Calculated properties

compound	symmetry	functional	bulk modulus [GPa]
tetragonal LiCd2InSe4	I-42m, no. 121	N12	39